HSE06-D3//r2SCAN+rVV10 predicts that ZnMe2 adsorbed on bare α-Al2O3(0001) (coverage 0.73 per nm², reacted: split into ZnCH3 (on O) and CH3 (on Al), 1 Zn-C bond opened) (remark: not checked against measurements; other products may be lower) has a reactive adsorption energy from the gas (negative if exothermic) of -2.26 eV.
r2SCAN+rVV10 on rescaled rev-vdW-DF2 geometries gives H out-diffusion at the Pd(100) surface (1.6 H atoms/nm², from its most stable site up to 2.15 Å deep to that on the surface) an overall barrier (without zero-point energy) of 0.03 eV.
TASK predicts that a stack of Al2O3 on In0.5Ga0.5As(110) (interface 1, the upper (110) face of In0.5Ga0.5As against Al2O3) (remark: one small model of the interface; the alloy is an ordered stand-in; the same calculation in HSE06 missed its lab check) has a valence band offset (VBM of In0.5Ga0.5As less that of amorphous Al2O3) of 3.78 eV and a conduction band offset (CBM of amorphous Al2O3 less that of In0.5Ga0.5As) of 1.51 eV.
PBEsol ΔSCF on r2SCAN+rVV10 geometries predicts that a surface Si atom (bonded to 3 Si, and to F of the adsorbate; level with the adsorbate-free surface's top heavy atom; one of 2 alike) beside reacted XeF2 (split into Xe (with no bond to the surface) and 2 × F (on Si)) on Si(110) slab with every first-layer Si singly terminated by H (coverage 0.80 per nm²) (remark: its lab check passed, but had no case like this; other products may be lower) has a core-level Si 2p3/2 binding energy (from the vacuum level of the adsorbate-free surface, calibrated to one measured line) of 105.04 eV and a core-level Si 2p3/2 binding-energy shift (relative to the substrate's own line) of 1.01 eV.
HSE06-D3(BJ)//r2SCAN+rVV10 predicts that the etch step (*Ge)2(*GeH)Si(OH) + HCl(g) → (*Ge)2(*GeH)SiCl + H2O(g) (HCl replacing OH) on dimer-reconstructed (100) face of Si₀.₅Ge₀.₅ with OH bound to each dimer's silicon atom and H to its germanium partner, alternating sides along the row (at the Si that starts bonded to O at 1.66, Ge at 2.39, Ge at 2.39 and Ge at 2.46 Å, whose 1.66 Å bond breaks, 1.22 nm² cell) (remark: its k-points omit Γ, so the gap may be too wide; one random arrangement of the alloy) has a lowest unoccupied level of the slab (after the step, with any gaseous product gone, relative to vacuum) of -3.25 eV.
r2SCAN-D4//ωB97X-D3(BJ) gives the gas-phase dissociative ionization e⁻ + GeF4(NHMe2) → GeF3(NHMe2) + F⁺ + 2 e⁻ (remark: not checked against measurements) a thermochemical threshold energy at 0 K of 22.74 eV.
PBEsol ΔSCF on r2SCAN+rVV10 geometries gives an O atom (bonded to H and P; donating an H bond to O; O-P 1.55 Å) of intact adsorbed BuPO3H2 on hydroxylated monoclinic HfO2(-111), with 2.3 terminal OH and 2.3 bridging OH per nm² (coverage 0.76 per nm²) (remark: not checked against measurements; at best metastable, as a reacted form is lower) a core-level O 1s binding-energy shift (relative to O bonded to H and P in gaseous BuPO3H2) of -2.10 eV.
r2SCAN+rVV10 predicts that polar orthorhombic (Pca21) Hf0.5Zr0.5O2 with V on 12.5% of the cation sites and N on 6.25% of the anion sites (stress-free, one quasi-random Hf14Zr14V4O60N4 cell, single domain, axis 1 the long one and 3 along the polarization as counted from fluorite) (remark: not checked against measurements; uncertain, as one strain is very soft) has a piezoelectric constant d33 of -3.0 pm/V, a piezoelectric constant d31 of -11.1 pm/V, a piezoelectric constant d32 of -1.5 pm/V, a piezoelectric constant d15 of -12.5 pm/V and a piezoelectric constant d24 of 7.3 pm/V.
r2SCAN+rVV10 predicts that the reaction MoO2Cl2 → MoCl* + O* + O* + Cl* (in which further bonds part too) on bare W(110) (1.13 nm² cell) (remark: other bonds change too) has a Mo-O distance at the transition state (a bond that the reaction breaks) of 2.22 Å and a lower bound on the transition state's imaginary frequency of 78 cm-1.
r2SCAN ΔSCF on r2SCAN+rVV10 geometries predicts that a C atom (bonded to 3 H and C) of intact adsorbed acetic acid on clean NiAl(110) surface (coverage 1.08 per nm²) (remark: not checked against measurements; at best metastable, as a reacted form is lower; the hole is probably overscreened in this small cell; a charge-transfer final state, so the main line may lie higher) has a core-level C 1s binding-energy shift (relative to C bonded to 3 H and C in gaseous AcOH, after adding the adsorbate-free surface's work function) of -0.32 eV and a final-state (screening) part of the C 1s shift (relative to C bonded to 3 H and C in gaseous AcOH, after adding the adsorbate-free surface's work function) of -1.73 eV.
PBEsol on HSE06 geometries gives an In-site vacancy complexed with a substitutional Sn impurity at the In site (V_In–Sn_In) in bixbyite In₂O₃ (charge -1, spin 1/2, on the In site with 6 O at a mean 2.18 Å and the In site with 6 O at a mean 2.19 Å, about C1 symmetry, nucleus: In with 6 O at 2.12 to 2.23 Å, 4.7 Å from the atom with the most spin) (remark: this charge is never the stable one; the isotropic part lacks core polarization) an isotropic ¹¹⁵In hyperfine coupling a of -25.8 MHz and an axial ¹¹⁵In hyperfine coupling b (A∥ = a + 2b) of 1.12 MHz.
LAK on r2SCAN geometries predicts that an O atom (neighbours Ga at 1.80 Å (which has 4 O), Ga at 1.88 Å (4 O), In at 2.13 Å (5 O); 1.42 Å from the defect) at an O vacancy (charge +2; the missing O was bonded to 1 In and 2 Ga; nearest metals Ga at 1.7 Å, Ga at 1.9 Å, In at 2.2 Å, In at 3.2 Å and Ga at 3.5 Å) in amorphous In-Ga oxide (In:Ga = 1:2) (remark: such values missed their lab check; a learned potential made the glass) has a quadrupole coupling C_Q of ¹⁷O of 5.26 MHz and a field-gradient asymmetry η of 0.23.